Simulation summary

* Pd$_2$IrMg$_6$ in P-3m1, (10-10) face, slab thickness = 7.9 Å: SCAN+rVV10 calculated band gap 0.00 eV